Q: What does r²SCAN give for a 2D sheet of GeCrTe₃ (biaxially strained in plane by +4%)?
A: The magnetic moment per atom is 0.60 μB/atom.

Q: What does DFT-LDA give for hexagonal Ta₂VN₃ (space group P6̄)?
A: The crystallographic density Dx is 12.24 g/cm3, the ⟨dNN⟩ is 2.033 angstrom, the lattice parameter along the a axis is 5.048 angstrom, the c lattice constant is 2.796 angstrom and the average V-site bond length (6 nearest neighbors) is 2.056 angstrom.

Task: estimate the revPBE result for α-Ta₂C (-1.5% biaxial (0001) strain at constant perpendicular cell length) (remark: doubtful: the k-mesh, or the interpolation on it, may be too coarse).
Answer: density of states within about 0.2 eV of the Fermi energy 0.231 states/eV per atom and ⟨vF⟩ 4.140 10⁵ m/s

Task: estimate the r²SCAN result for tetragonal Cu₃In₄ (space group I4/mmm) (+3% biaxial (100) strain at constant perpendicular cell length).
Answer: calculated bandgap energy 0.00 eV

Q: What does rev-vdW-DF2 give for hexagonal MoReS₄ (space group P6̄m2)?
A: The density of states within about 0.2 eV of the Fermi energy is 0.566 states/eV per atom, the electron spin polarization in an energy window around EF is 11.68 % and the maximum site-projected spin moment is 0.327 μB.

Q: What does WC give for tetragonal Mn₂PtNi₉ (space group P4/mmm)?
A: The magnetic moment per atom is 0.93 μB/atom.

Q: What does MACE-MPA-0+D3(BJ) (machine-learned potential) give for HfSiN2O (space group Cc)?
A: The mean atomic volume is 14.9 Å^3/atom.

Q: What does RPBE give for monoclinic TiHf₂VO₈ (space group P2) (at the lattice parameters of TiHf₂NbO₈) (remark: doubtful: the average over energy may be far from the value at the Fermi level itself, and can even change the other way)?
A: The density of states within about 0.4 eV of the Fermi energy is 0.267 states/eV per atom and the electron spin polarization in an energy window around EF is 99.33 %.